DFT results

formula & symmetry & system & method & remark & result \\
\hline
beta1-Cu3Al & Fm-3m & +2% uniaxial strain along [001] & HSE06 & doubtful: the k-mesh, or the interpolation on it, may be too coarse & energy relative to the unstrained cell 0.247 meV/atom; uniaxial stress, positive in tension 0.501 GPa \\
Ti2Pt2GeSi & P-4m2 & -1.2% biaxial strain in the (001) plane & PBEsol & - & energy relative to the unstrained cell 3.334 meV/atom; mean in-plane stress, positive in tension -2.466 GPa \\
ScGaAl2N4 & P3m1 & -1.5% uniaxial strain along [0001], other dimensions held & PBEsol & - & energy relative to the unstrained cell 2.633 meV/atom; uniaxial stress, positive in tension -4.453 GPa \\
SrAg2S2 & I4_1/amd & -1% uniaxial strain along [110] & r²SCAN & - & energy relative to the unstrained cell 0.260 meV/atom; uniaxial stress, positive in tension -0.349 GPa \\
La2Zn2PSbO2 & P4mm & +3% uniaxial strain along [100], other dimensions held & r²SCAN & - & energy relative to the unstrained cell 8.537 meV/atom; uniaxial stress, positive in tension 4.441 GPa \\
Sc4TiO8 & C2/m & +0.75% biaxial strain in the (010) plane & MACE-MPA-0 (machine-learned potential) & - & energy relative to the unstrained cell 1.028 meV/atom; mean in-plane stress, positive in tension 1.720 GPa \\
Rb2LiBi & Cmcm & +2% biaxial strain in the (001) plane & PBEsol & - & energy relative to the unstrained cell 2.296 meV/atom; mean in-plane stress, positive in tension 0.443 GPa \\
MgZnSe2 & R3m & -3.6% biaxial strain in the (0001) plane & r²SCAN & - & energy relative to the unstrained cell 22.79 meV/atom; mean in-plane stress, positive in tension -4.300 GPa \\
InGa2Al3As4Sb2 & Cm & +3% uniaxial strain along [100], other dimensions held & r²SCAN & - & energy relative to the unstrained cell 8.327 meV/atom; uniaxial stress, positive in tension 3.368 GPa \\
BaSrAg2P2 & P-3m1 & -1.2% biaxial strain in the (0001) plane & PBEsol+SOC & - & energy relative to the unstrained cell 3.190 meV/atom; mean in-plane stress, positive in tension -1.793 GPa \\
O1-nickel dioxide & P-3m1 & +3% shear strain between [11-20] and [0001] & r2SCAN+D3(BJ) & - & energy relative to the unstrained cell 0.285 meV/atom; shear stress 0.310 GPa \\
Al2AsSb & R3m & +3% uniaxial strain along [0001], other dimensions held & r²SCAN & - & energy relative to the unstrained cell 9.250 meV/atom; uniaxial stress, positive in tension 3.710 GPa \\
Si3Ge7 & R3m & +1% biaxial strain in the (0001) plane & GFN1-xTB (tight binding) & - & energy relative to the unstrained cell 2.137 meV/atom; mean in-plane stress, positive in tension 1.430 GPa \\
zinc-blende gallium nitride & F-43m & -2.4% biaxial strain in the (001) plane & CHGNet 0.3.0 (machine-learned potential) & - & energy relative to the unstrained cell 8.681 meV/atom; mean in-plane stress, positive in tension -4.774 GPa \\
anti-K2NiF4-type Ca4Bi2O & - & +4.5% shear strain between [100] and [001] & LDA & - & energy relative to the unstrained cell 3.980 meV/atom; shear stress 1.137 GPa \\
wurtzite AlN & P63mc & +4.5% shear strain between [1-100] and [11-20] & MEAM (force field) & - & energy relative to the unstrained cell 3.603 meV/atom; shear stress 2.333 GPa \\
wurtzite magnesium selenide & - & +3.6% biaxial strain in the (11-20) plane & PBEsol & - & energy relative to the unstrained cell 14.25 meV/atom; mean in-plane stress, positive in tension 2.530 GPa \\
InAl3PAs3 & Pmm2 & -3% uniaxial strain along [010] & GFN1-xTB (tight binding) & - & energy relative to the unstrained cell 4.160 meV/atom; uniaxial stress, positive in tension -2.045 GPa \\
Ba2ZnSeO6 & Fm-3m & +2.4% biaxial strain in the (001) plane, other dimensions held & r²SCAN & - & energy relative to the unstrained cell 11.04 meV/atom; mean in-plane stress, positive in tension 5.176 GPa \\
Sn2Si3C3 & Pm & +1% biaxial strain in the (100) plane & PET-MAD-S 1.6 (machine-learned potential) & - & energy relative to the unstrained cell 1.416 meV/atom; mean in-plane stress, positive in tension 1.487 GPa \\
In4AlPAs4 & Imm2 & +3% uniaxial strain along [100] & LDA & - & energy relative to the unstrained cell 5.864 meV/atom; uniaxial stress, positive in tension 2.410 GPa \\
ScInS2 & R-3m & -1.5% biaxial strain in the (0001) plane, other dimensions held & MACE-MPA-0+D3(BJ) (machine-learned potential) & - & energy relative to the unstrained cell 3.803 meV/atom; mean in-plane stress, positive in tension -1.977 GPa \\
LiNbO3-type zinc metastannate & R3c & +1.5% uniaxial strain along [1-100] & LDA & - & energy relative to the unstrained cell 1.710 meV/atom; uniaxial stress, positive in tension 3.439 GPa \\
Hg6ZnS2Se5 & R3m & +2.25% shear strain between [0001] and [1-100] & PBEsol & - & energy relative to the unstrained cell 0.584 meV/atom; shear stress 0.309 GPa \\
Pb5S2Se3 & I4/mmm & +3% biaxial strain in the (001) plane & r²SCAN & - & energy relative to the unstrained cell 20.16 meV/atom; mean in-plane stress, positive in tension 3.492 GPa \\
In2CoNiSb2 & R3m & +1% biaxial strain in the (10-10) plane, other dimensions held & PET-OMat-S (machine-learned potential) & - & energy relative to the unstrained cell 2.371 meV/atom; mean in-plane stress, positive in tension 1.823 GPa \\
CdN6 & C2 & +2.4% uniaxial strain along [100], other dimensions held & LDA & - & energy relative to the unstrained cell 1.386 meV/atom; uniaxial stress, positive in tension 1.397 GPa \\
silver carbonate (Ag2CO3) & P2_1/m & +0.75% shear strain between [001] and [010] & r²SCAN & - & energy relative to the unstrained cell 0.054 meV/atom; shear stress 0.190 GPa \\
Be6S5O & P31m & +1.6% biaxial strain in the (0001) plane, other dimensions held & r²SCAN & - & energy relative to the unstrained cell 5.621 meV/atom; mean in-plane stress, positive in tension 4.193 GPa \\
Zr2SnS2Se4 & P3m1 & +1.2% uniaxial strain along [11-20] & rVV10 & - & energy relative to the unstrained cell 1.108 meV/atom; uniaxial stress, positive in tension 1.157 GPa \\
CuAl & Pm-3m & +1.6% biaxial strain in the (001) plane & rSCAN & doubtful & energy relative to the unstrained cell -4.625 meV/atom \\
GaAlAsSb & Pmc21 & +0.5% biaxial strain in the (100) plane & r²SCAN & - & energy relative to the unstrained cell 0.555 meV/atom; mean in-plane stress, positive in tension 0.686 GPa \\